DFT results

With DFT (r2SCAN), we obtain for tetragonal VCoSn4 (P4/nbm) an energy of formation of 0.0 eV per atom.

Calculations on Hf2ZnGe3Se (P4/nmm) with DFT (r2SCAN) yield a mean surface energy of the equilibrium shape of 0.72 J/m², a share of the equilibrium shape on its main form of face of 53 %, a flatness of the equilibrium shape of 2.84, an elongation of the equilibrium shape of 1, a sphericity of the equilibrium shape of 0.78 and a formation energy of a 5 nm particle of -0.524 eV per atom.

Calculations on orthorhombic In2Te2S (Imm2) with G₀W₀@r²SCAN (with r²SCAN's spin-orbit coupling added) yield a calculated least direct gap by G0W0 with spin-orbit coupling of 1.88 eV and a calculated excess of the least direct gap over the band gap by G0W0 with spin-orbit coupling of 0.00 eV.

With DFT (r2SCAN), we obtain for trigonal KNbTeO6 (P312) a density of 4.13 g/cm³, an energy above competing phases of 58 meV/atom and a cohesive energy of 4.93 eV/atom.